DFT results

PBEsol on rescaled r2SCAN geometries gives a pair of Ru atoms, each substituting for Al, in aluminum (Al) [Fm-3m, cubic] (supercell of 108 sites, pair distance 4.03 Å, ideal sites 3.99 Å apart, 4 shared host neighbours) (remark: the same calculation in r2SCAN missed its lab check on indium's pairs in Cu and Ag; takes r2SCAN's k-mesh correction, which is too large for this functional; the interaction reaches far, so further shells and periodic images may matter; may not be converged with the k-mesh) an E_bind (> 0 attractive, < 0 repulsive) of 0.115 eV.

binary-encounter-Bethe (BEB) theory on Hartree-Fock orbitals with an ωB97M-V threshold predicts that gaseous SiMe3Et (name: ethyltrimethylsilane) (remark: not checked against measurements) has an electron-impact ionization rate constant (Maxwellian EEDF, Te = 2 eV) of 2.9e-16 m³/s, an electron-impact ionization rate constant (Maxwellian EEDF, Te = 3 eV) of 2.7e-15 m³/s, an electron-impact ionization rate constant (Maxwellian EEDF, Te = 5 eV) of 2e-14 m³/s and an electron-impact ionization rate constant (Maxwellian EEDF, Te = 10 eV) of 1.2e-13 m³/s.

rev-vdW-DF2//r2SCAN+rVV10 gives the reaction O-H* + Hf(NMe2)4 → O-Hf(NMe2)3* + HNMe2 (Hf(NMe2)4 = tetrakis(dimethylamido)hafnium) at a full inhibitor layer of ethanol (bound by EtOH + OH* → C2H5O* + H2O; 4.1 per nm²), less one molecule per cell, on amorphous TiO2 with 4.1 OH per nm² (1.46 nm² cell) (remark: not checked against measurements; one patch of a glass that a learned potential made) a ΔETS (vs. separated reactants) of -0.13 eV, a ΔE‡ (from the adsorbed state) of 1.21 eV, a transition-state destabilization by the inhibitor (positive if raised), inhibited minus uninhibited surface at their respective best sites of 1.63 eV, a reaction energy before product desorption, relative to the separated reactants of -1.83 eV and an overall reaction energy, separated reactants to separated products of -1.30 eV.

r2SCAN + transition-state theory with a kT/h prefactor gives an O vacancy near the interface of amorphous Al2O3 on amorphous InGaZn4O7 (1.4 Å into the amorphous InGaZn4O7 from interface 2, total charge 0, reaction: the O vacancy + H2 → 2 H on its cations) (remark: one path at one site in one model; the reactants have a lower arrangement; not checked against measurements) an order of magnitude, log10(k/s⁻¹), of the forward rate with zero-point vibrational energy correction at 125 °C of 7.5 and an order of magnitude, log10(k/s⁻¹), of the forward rate with zero-point vibrational energy correction at 400 °C of 10.0.

B3LYP-D4/C-PCM gives the 3rd TS of Si-O scission in SiO2 wet etching (etchant HF, water solvent, cluster model Si(OH)3-OSiH3) (6 further explicit waters, etchant at 1 mol/L, associative path; at this point: Si-O breaks) a Si–O distance to the leaving group of 2.195 Å and a magnitude of the imaginary wavenumber of 115 cm⁻¹.

hybrid DFT (HSE06) gives Ta3Be2 [P4/mbm, tetragonal] (relaxed using the r2SCAN functional) a ρλ along the a axis at constant λ of 12.1 ×10⁻¹⁶ Ω m², a product of bulk resistivity and electron mean free path for current along c, with constant mean free path of 6.81 ×10⁻¹⁶ Ω m² and a ρ0λ from the directionally averaged conductivity in the constant-mean-free-path approximation of 9.61 ×10⁻¹⁶ Ω m².

RPBE//r2SCAN+rVV10 predicts that the etch step (*O)3Si(CH3) + HF(g) + H2O(g) → (*O)3SiF + CH4(g) + H2O(g) (HF replacing CH3, with H2O as the proton's relay) on amorphous SiO2 with 4.1 Si-CH3 per nm² (at a site where one Si atom starts bonded to O at 1.62, O at 1.64, O at 1.67, C at 1.85 Å, 1.45 nm² cell) (remark: not checked against measurements; one patch of a glass that a learned potential made; one site of one small amorphous model) has a co-adsorption energy of both molecules before reaction (negative if bound) of -0.42 eV.

HSE06//r2SCAN+rVV10 predicts that the reaction O(surface) + 1/2 S2(g) → S(surface) + 1/2 O2(g) on initially clean amorphous HfO2 with 7.5 O atoms per nm² replaced by S (1.20 nm² supercell) (remark: not checked against measurements; a rebuilt layer, which a real surface needn't reach; one patch of a glass that a learned potential made; the slab may be too thin) has an avg. reaction energy, zero to current coverage of 2.01 eV.